Computed values

| formula | symmetry | system | theory | me* [m_0] |
|---|---|---|---|---|
| ordered Mg₀.₅Cd₀.₅S | R3̄m | -1.5% biaxial strain in the (0001) plane | DFT-PBE | 0.29 |
| In9Ga3Se6TeS5 | P31m | -3% biaxial strain in the (0001) plane | PBEsol+D3(BJ) | 0.13 |